DFT results

Calculations on GaAs in F-43m (in tension along [110], other stresses relaxed) with r²SCAN (remark: not checked against measurements) yield an engineering strain at the peak of the tensile stress–strain curve of 25 %.

With GGA-PBEsol, we obtain for C in #227 ([210] tensile deformation with full transverse and shear relaxation) (remark: not checked against measurements; in r2SCAN an instability sets in before the peak) an engineering strain at the peak of the tensile stress–strain curve of 25 %.